First-principles data

crystal	symmetry	method	result
tetragonal SrEuNiO2Br2	I4mm	r2SCAN+U	avg. Bader charge (Sr) 1.57 e; avg. Bader charge (Eu) 1.60 e; avg. Bader charge (Ni) 1.13 e; avg. Bader charge (O) -1.38 e; avg. Bader charge (Br) -0.77 e
cubic K2FePuO6	Fm-3m	r2SCAN+U	absolute difference between majority- and minority-spin VBM energies 0.09 eV; onset of opposite-spin states above the bottom of the conduction band 0.14 eV